First-principles data

| Crystal | Space group | Functional | Result |
|---|---|---|---|
| LiPd5Tl2 | I4/mmm | r2SCAN | mean Bader basin volume (Li) 3.4 Å³; mean Bader basin volume (Pd) 18.0 Å³; mean Bader basin volume (Tl) 19.1 Å³ |
| cubic Mo6Co6C | Fd-3m, No. 227 | r2SCAN | mean Bader basin volume (Mo) 14.3 Å³; mean Bader basin volume (Co) 11.0 Å³; mean Bader basin volume (C) 9.5 Å³ |
| Zr4Pd2In5 | P2/m | r2SCAN | mean Bader basin volume (Zr) 16.4 Å³; mean Bader basin volume (Pd) 21.1 Å³; mean Bader basin volume (In) 24.8 Å³ |
| cubic Ti3Ir | Fm-3m, No. 225 | r2SCAN | mean Bader basin volume (Ti) 11.1 Å³; mean Bader basin volume (Ir) 29.1 Å³ |
| tetragonal CaMg2Pd3 | P4/mmm, No. 123 | r2SCAN | mean Bader basin volume (Ca) 13.2 Å³; mean Bader basin volume (Mg) 5.7 Å³; mean Bader basin volume (Pd) 26.9 Å³ |
| YRhH3 | Cmcm | r2SCAN | mean Bader basin volume (Y) 13.6 Å³; mean Bader basin volume (Rh) 19.2 Å³; mean Bader basin volume (H) 5.8 Å³ |
| orthorhombic La2Au3Ge | Fmmm, No. 69 | r2SCAN | mean Bader basin volume (La) 21.8 Å³; mean Bader basin volume (Au) 26.1 Å³; mean Bader basin volume (Ge) 22.9 Å³ |
| hexagonal YbPt3Ga2 | P6/mmm, No. 191 | r2SCAN | mean Bader basin volume (Yb) 16.6 Å³; mean Bader basin volume (Pt) 21.6 Å³; mean Bader basin volume (Ga) 12.3 Å³ |
| hexagonal Sc3RhPd2Sn3 | P-62m, No. 189 | r2SCAN | mean Bader basin volume (Sc) 11.4 Å³; mean Bader basin volume (Rh) 20.5 Å³; mean Bader basin volume (Pd) 24.4 Å³; mean Bader basin volume (Sn) 22.8 Å³ |
| monoclinic La2In2Sn | C2/m, No. 12 | r2SCAN | mean Bader basin volume (La) 26.7 Å³; mean Bader basin volume (In) 33.1 Å³; mean Bader basin volume (Sn) 34.8 Å³ |
| cubic Ta6AlGe | Pm-3, No. 200 | r2SCAN | mean Bader basin volume (Ta) 17.7 Å³; mean Bader basin volume (Al) 12.6 Å³; mean Bader basin volume (Ge) 18.9 Å³ |
| cubic CePt4In | F-43m, No. 216 | r2SCAN | mean Bader basin volume (Ce) 18.0 Å³; mean Bader basin volume (Pt) 18.7 Å³; mean Bader basin volume (In) 17.8 Å³ |